1. CaO [Pm-3m]: PBEsol calculated VBM–CBM gap 2.68 eV [lab value: CaO (Fm-3m): band gap = 6.9 eV (direct, optical)]